Simulation summary

- clean TiN(100) surface, reaction [C8H17S]* + MoO2Cl2 → Cl* + [C8H17S]MoO2Cl* at a full inhibitor layer of 1-octanethiol (bound by OctSH → C8H17S* + ½ H2; 5.6 per nm²), less one molecule per cell,, surface cell area 1.78 nm², p = 10 Pa: transition-state theory on rev-vdW-DF2//r²SCAN+rVV10 (remark: not checked against measurements; from a constrained structure, not a true saddle; in the adsorbed product the ligand only bridges to the surface; other bonds change too; the reference layer relaxed to a lower form; the top may be a constrained point on the way into the layer; the top of the way in, as none of the reaction's own was located; with estimated vibrations) log10 of the back-reaction rate constant in s⁻¹ at 400 °C -3.1
- OH-terminated amorphous HfO2 (6.7 OH nm⁻²), reaction [C6H6N]* + Hf(OiPr)4 → OiPr* + [C6H6N]Hf(OiPr)3 (Hf(OiPr)4 = tetraisopropoxohafnium) at a full inhibitor layer of aniline (bound by aniline + OH* → C6H6N* + H2O; 4.2 per nm²), less one molecule per cell,, surface cell area 1.19 nm², p = 10 Pa: transition-state theory on HSE06-D3(BJ)//r²SCAN+rVV10 (remark: not checked against measurements; from a constrained structure, not a true saddle; in the adsorbed product the ligand only bridges to the surface; one patch of a glass that a learned potential made; with estimated vibrations) log10 of the back-reaction rate constant in s⁻¹ at 250 °C 10.2
- clean W(110), reaction C4H9S* + H2O → BuSH + OH* at a full inhibitor layer of butanethiol (bound by BuSH → C4H9S* + ½ H2; 6.1 per nm²), surface cell area 1.48 nm², p = 10 Pa: transition-state theory on rev-vdW-DF2//r²SCAN+rVV10 (remark: r2SCAN+rVV10 missed its lab check on layers' densities and losses) log10 of the back-reaction rate constant in s⁻¹ at 250 °C 11.8, E_a,des of the gaseous product at 250 °C (Arrhenius) 0.94 eV, log10 of the first-order rate constant for desorption of the gaseous product in s⁻¹ at 250 °C 9.6, log10 of the fraction of impinging molecules that react at 250 °C -10.6
- clean Mo(110), reaction ZnEt2 → C4H9Zn* + H* (by C-H scission; ZnEt2 = diethylzinc) at a full inhibitor layer of butanethiol (bound by BuSH → C4H9S* + ½ H2; 5.9 per nm²), surface cell area 1.54 nm², p = 10 Pa: transition-state theory on r²SCAN+rVV10 (remark: not checked against measurements; from a constrained structure, not a true saddle; other bonds change too; the inhibitors move aside, over an unknown barrier; the top may be a constrained point on the way into the layer; with estimated vibrations) log10 of the back-reaction rate constant in s⁻¹ at 250 °C -1.9
- clean Ru(0001), reaction C3H8ClSi* → CH2* + C2H6ClSi* at a full inhibitor layer of chlorotrimethylsilane (bound by SiMe3Cl → SiC3H8Cl* + ½ H2; 2.5 per nm²), A = 1.57 nm² per cell: transition-state theory on r²SCAN+rVV10 (remark: this method missed its lab check on layers' densities and losses; some of the layer's molecules broke further as it was packed; the products may lie far above their lowest places; with estimated vibrations) log10 of the back-reaction rate constant in s⁻¹ at 250 °C 9.9
- clean Cu(111), reaction C4H10O3P* → C4H10O2P* + O* at a full inhibitor layer of butylphosphonic acid (bound by BuPO3H2 → PC4H10O3* + ½ H2; 5.4 per nm²), A = 1.48 nm² per cell: transition-state theory on optB88-vdW//r²SCAN+rVV10 (remark: r2SCAN+rVV10 missed its lab check on layers' densities and losses; other bonds change too; the products may lie far above their lowest places; with estimated vibrations) log10 of the back-reaction rate constant in s⁻¹ at 250 °C 10.8